{"compound": "bare tetragonal W2N(001), of the β-Mo2N type", "system": "ordered monolayer of the thiol C12H26S (R-SH → RS* + ½ H2, R = dodecyl), 3.64 molecules per nm², 2 per cell", "method": "optB88-vdW on rev-vdW-DF2 geometries", "remark": "not checked against measurements; noisy by about 0.05 eV", "substrate workfunction (WF) before SAM deposition [eV]": 4.24}
{"compound": "unmodified ruthenium (0001)", "system": "ordered monolayer of the alkyne C12H5F17 (R-C≡CH → RCC* + ½ H2, R = 1H,1H,2H,2H-perfluorodecyl), 3.17 molecules/nm², 2 per cell", "method": "optB88-vdW on rev-vdW-DF2 geometries", "remark": "not checked against measurements; noisy by about 0.05 eV", "substrate workfunction (WF) before SAM deposition [eV]": 5.32}
{"compound": "bare (110) surface of NiAl", "system": "ordered monolayer of the phosphonic acid C11H26NO3P (R-PO(OH)2 → RPO3H* + ½ H2, R = 11-aminoundecyl), 4.33 molecules/nm², 1 per cell", "method": "optB88-vdW on rev-vdW-DF2 geometries", "remark": "not checked against measurements; noisy by about 0.05 eV", "substrate workfunction (WF) before SAM deposition [eV]": 4.92}
{"compound": "bare Ni(111)", "system": "ordered monolayer of the phosphonic acid C11H25O3P (R-PO(OH)2 → RPO3H* + ½ H2, R = undecyl), 3.21 molecules per nm², 1 per cell", "method": "optB88-vdW on rev-vdW-DF2 geometries", "remark": "not checked against measurements; noisy by about 0.05 eV", "substrate workfunction (WF) before SAM deposition [eV]": 5.38}
{"compound": "bare (110) surface of RuAl", "system": "ordered monolayer of the carboxylic acid C9H18O2 (R-COOH → RCOO* + ½ H2, R = octyl), 5.32 molecules/nm², 2 per cell", "method": "optB88-vdW on rev-vdW-DF2 geometries", "remark": "not checked against measurements; r2SCAN+rVV10's magnetism here may be an artefact; noisy by about 0.05 eV", "substrate workfunction (WF) before SAM deposition [eV]": 4.91}
{"compound": "unmodified aluminum (111)", "system": "ordered monolayer of the sulfonic acid C12H26O3S (R-SO3H → RSO3* + ½ H2, R = dodecyl), 4.15 molecules/nm², 2 per cell", "method": "BEEF-vdW on rev-vdW-DF2 geometries", "remark": "not checked against measurements", "substrate workfunction (WF) before SAM deposition [eV]": 4.27}
{"compound": "bare θ-TaN(0001), Ta termination", "system": "ordered monolayer of the carboxylic acid C11H5F17O2 (R-COOH → RCOO* + ½ H2, R = 1H,1H,2H,2H-perfluorodecyl), 3.36 molecules/nm², 1 per cell", "method": "optB88-vdW on rev-vdW-DF2 geometries", "remark": "not checked against measurements; noisy by about 0.05 eV", "substrate workfunction (WF) before SAM deposition [eV]": 5.26}
{"compound": "unmodified copper (100)", "system": "ordered monolayer of the thiol C11H22S (R-SH → RS* + ½ H2, R = undec-10-enyl), 4.51 molecules/nm², 2 per cell", "method": "BEEF-vdW on rev-vdW-DF2 geometries", "remark": "not checked against measurements", "substrate workfunction (WF) before SAM deposition [eV]": 4.73}
{"compound": "bare (100) surface of TiN", "system": "ordered monolayer of the phosphonic acid C18H39O3P (R-PO(OH)2 → RPO3H* + ½ H2, R = octadecyl), 3.74 molecules/nm², 1 per cell", "method": "optB88-vdW on rev-vdW-DF2 geometries", "remark": "not checked against measurements; noisy by about 0.05 eV", "substrate workfunction (WF) before SAM deposition [eV]": 3.20}
{"compound": "bare Nb(110)", "system": "ordered monolayer of the thiol C6H6S (R-SH → RS* + ½ H2, R = phenyl), 3.72 molecules per nm², 2 per cell", "method": "r2SCAN+rVV10 on rev-vdW-DF2 geometries", "remark": "not checked against measurements", "substrate workfunction (WF) before SAM deposition [eV]": 4.67}
{"compound": "unmodified titanium (0001)", "system": "ordered monolayer of the thiol C4H10S (R-SH → RS* + ½ H2, R = butyl), 5.39 molecules/nm², 2 per cell", "method": "rev-vdW-DF2", "remark": "not checked against measurements; r2SCAN+rVV10's magnetism here may be an artefact", "substrate workfunction (WF) before SAM deposition [eV]": 4.58}
{"compound": "unmodified iridium (111)", "system": "ordered monolayer of the carboxylic acid C3H6O2 (R-COOH → RCOO* + ½ H2, R = ethyl), 4.49 molecules/nm², 2 per cell", "method": "optB88-vdW on rev-vdW-DF2 geometries", "remark": "not checked against measurements; noisy by about 0.05 eV", "substrate workfunction (WF) before SAM deposition [eV]": 5.77}
{"compound": "bare Pt(111)", "system": "ordered monolayer of the phosphonic acid C8H19O3P (R-PO(OH)2 → RPO3H* + ½ H2, R = octyl), 4.28 molecules per nm², 2 per cell", "method": "optB88-vdW on rev-vdW-DF2 geometries", "remark": "not checked against measurements; noisy by about 0.05 eV", "substrate workfunction (WF) before SAM deposition [eV]": 6.00}
{"compound": "unmodified tantalum (110)", "system": "ordered monolayer of the thiol C6HF5S (R-SH → RS* + ½ H2, R = pentafluorophenyl), 3.72 molecules/nm², 2 per cell", "method": "BEEF-vdW on rev-vdW-DF2 geometries", "remark": "not checked against measurements", "substrate workfunction (WF) before SAM deposition [eV]": 5.01}
{"compound": "unmodified silver (111)", "system": "ordered monolayer of the phosphonic acid C12H27O3P (R-PO(OH)2 → RPO3* + H2, R = dodecyl), 3.97 molecules/nm², 2 per cell", "method": "optB88-vdW on rev-vdW-DF2 geometries", "remark": "not checked against measurements; noisy by about 0.05 eV", "substrate workfunction (WF) before SAM deposition [eV]": 4.81}
{"compound": "bare W(110)", "system": "ordered monolayer of the carboxylic acid C13H23F3O2 (R-COOH → RCOO* + ½ H2, R = 12,12,12-trifluorododecyl), 4.72 molecules per nm², 1 per cell", "method": "r2SCAN+rVV10 on rev-vdW-DF2 geometries", "remark": "not checked against measurements", "substrate workfunction (WF) before SAM deposition [eV]": 5.02}